With DD-RSH-CAM, we obtain for a F atom occupying an As lattice site ($\mathrm{F_{As}}$) in ordered AlSb$_{0.5}$As$_{0.5}$ in P-4m2 (ordered alloy) a distance from the F atom to its nearest neighbour, Al (charge +2) of 1.88 Å, a displacement of the F atom from the lattice site (charge +2) of 1.11 Å, a distance from the F atom to its nearest neighbour, Al (charge 0) of 1.87 Å and a displacement of the F atom from the lattice site (charge 0) of 1.36 Å.